Calculated properties

r²SCAN gives SrCaZn2F8 (I-4) an in-plane (ab) electron effective mass of 0.57 m_0 and a m_e*[001] of 0.59 m_0.
r2SCAN+rVV10 predicts that the barium calcium selenide BaCa4Se5 (C2/m, monoclinic) has a m_e* along b of 0.36 m_0, an electron effective mass along a direction 2° from [10−1] of 0.37 m_0 and an electron effective mass along a direction 21° from [101] of 0.56 m_0.
r2SCAN+U+rVV10 gives the cesium dysprosium vanadium bromide CsDyVBr6 (P312, trigonal) an in-plane (ab) electron effective mass of 6.5 m_0 and a m_e*[001] of 12 m_0.
r2SCAN+rVV10 gives C6H6Cl2KNO3S (P2_1/c, monoclinic) a m_e*[001] of 2.0 m_0 and a m_e* along b of 2.9 m_0.
r2SCAN+rVV10 gives Cs2ThCl4F2 (C2/m, monoclinic) a m_e* along b of 11 m_0, an electron effective mass along a direction 13° from [10−1] of 16 m_0 and an electron effective mass along a direction 25° from [101] of 27 m_0.
r2SCAN+U gives BaMnB2O5 (P21/c) an electron effective mass at 28° from the a axis of 0.57 m_0, a m_e* along b of 0.65 m_0 and a conduction-band effective mass at 28° from the normal to the (001) plane of 0.70 m_0.
r2SCAN+U gives the magnesium manganese indium oxide MgMnInO4 (P4_122, tetragonal) an in-plane (ab) electron effective mass of 2.6 m_0 and a m_e*[001] of 19 m_0.
r2SCAN+U predicts that the sodium magnesium vanadium chloride NaMgVCl6 (P-31c, trigonal) has an in-plane (ab) electron effective mass of 5.3 m_0 and a m_e*[001] of 8.7 m_0.
r2SCAN+U predicts that FeP4O12 (P21) has a m_e* along b of 7.9 m_0.
r2SCAN+U+rVV10 predicts that the indium chromium bromide In2CrBr8 (C2/m, monoclinic) has a m_e* along b of 3.3 m_0.
r²SCAN gives the lanthanum gadolinium nitride LaGdN2 (R-3m, rhombohedral) an in-plane (ab) electron effective mass of 0.22 m_0 and a m_e*[001] of 0.24 m_0.
r2SCAN+rVV10 gives the cadmium plutonium chloride CdPuCl6 (C2/m, monoclinic) an electron effective mass along a direction 3° from [10−1] of 5.7 m_0 and an electron effective mass along a direction 3° from [101] of 12 m_0.
r²SCAN predicts that SrYbSi4N7 (P6_3mc, hexagonal) has an in-plane (ab) electron effective mass of 7.0 m_0 and a m_e*[001] of 27 m_0.
r²SCAN gives the calcium magnesium rhodium oxide Ca2MgRhO6 (P2_1/c, monoclinic) a conduction-band effective mass at 12° from the normal to the (001) plane of 0.69 m_0, a m_e* along b of 1.2 m_0 and an electron effective mass at 12° from the a axis of 1.4 m_0.
r2SCAN+U gives the cesium nickel fluoride Cs2Ni3F8 (C2/m, monoclinic) a m_e* along b of 24 m_0 and an electron effective mass along a direction 23° from [10−1] of 32 m_0.
r²SCAN gives LiBa2Al(CN2)4 (P2_12_12_1, orthorhombic) an electron effective mass along the a axis of 1.3 m_0, a m_e* along b of 1.9 m_0 and a m_e*[001] of 11 m_0.